r2SCAN+rVV10 gives Na2 O10 Te2 U1 [C2/m] a formation energy of -1.94 eV/atom.
r2SCAN meta-GGA predicts that PtPbSb [P2/m] has a formation energy of -0.37 eV/atom.
r2SCAN meta-GGA gives Ruddlesden-Popper Ba2SnO4 [I4/mmm] a formation energy of -2.61 eV/atom.
r2SCAN+rVV10 predicts that B1 Ba1 F2 Ga1 O3 [P6_3/m] has a formation energy of -3.11 eV/atom.
r2SCAN meta-GGA gives In1 N2 Zr3 [P-6m2] a formation energy of -1.40 eV/atom.
r2SCAN+U gives Ca16AlV15O48 [P-1] a formation energy of -2.97 eV/atom.
r2SCAN meta-GGA predicts that C3 Ti2 W2 [R-3m] has a formation energy of -0.62 eV/atom.
r2SCAN meta-GGA gives Al1 Ni6 Ta1 [P6_3/mmc] a formation energy of -0.40 eV/atom.
r2SCANh gives Al1 P1 S1 Zn1 [R3m] a formation energy of -0.91 eV/atom.
r2SCAN+rVV10 predicts that La3 Sn1 [Pm-3m] has a formation energy of -0.58 eV/atom.
r2SCAN meta-GGA gives C2 Ho2 Se1 [C2/c] a formation energy of -1.11 eV/atom.
r2SCAN meta-GGA gives Ga1 Ge1 Nb1 [Cmcm] a formation energy of -0.35 eV/atom.
r2SCAN+rVV10 gives LiTi3S6 [P-3m1] a formation energy of -1.58 eV/atom.
r2SCAN meta-GGA gives scandium monocarbide [Pnma] a formation energy of -0.59 eV/atom.
r2SCAN meta-GGA gives Mn2SiS4 olivine a formation energy of -0.98 eV/atom.
DFT (PBEsol) gives Hf2 N3 Ti1 [I4/mmm] a formation energy of -1.87 eV/atom.
r2SCAN+rVV10 predicts that TbCoO3 [Pnma] has a formation energy of -2.70 eV/atom.
optB86b-vdW predicts that Sn3 Te4 [R-3m] has a formation energy of -0.23 eV/atom.
HSE06 hybrid DFT gives cubic perovskite thallium magnesium fluoride a formation energy of -2.90 eV/atom.
r2SCAN meta-GGA predicts that Ag2 Hg1 S4 Si1 [I-42m] has a formation energy of -0.42 eV/atom.
r2SCAN+rVV10 gives Bi4 Sm5 Te1 [I4/m] a formation energy of -1.31 eV/atom.
r2SCAN+rVV10 gives As1 S1 Sc1 [Pnma] a formation energy of -1.57 eV/atom.
r2SCAN meta-GGA gives Sb1 Ti5 [Cmmm] a formation energy of -0.27 eV/atom.
r2SCANh gives Mg8Hg4Zn3BeS16 [I-4m2] a formation energy of -1.16 eV/atom.
r2SCAN+rVV10 predicts that Ag1 S2 [Pa-3] has a formation energy of -0.09 eV/atom.
r2SCAN+rVV10 predicts that LaAuGe [P63mc] has a formation energy of -0.97 eV/atom.
r2SCAN+rVV10 gives LaZnGa [P63/mmc] a formation energy of -0.60 eV/atom.
r2SCAN+U predicts that Cr8ZrMo7F48 [R-3] has a formation energy of -2.99 eV/atom.
r2SCAN+U+rVV10 predicts that Ge3 Mn2 O8 [C2/m] has a formation energy of -1.98 eV/atom.
r2SCAN meta-GGA gives hexagonal yttrium indium oxide [P6_3cm] a formation energy of -2.86 eV/atom.
DFT (PBEsol) gives As7 C8 Sb1 Ta16 [P-6m2] a formation energy of -0.62 eV/atom.
r2SCAN meta-GGA gives Ag3 In3 Mg1 [R-3] a formation energy of -0.09 eV/atom.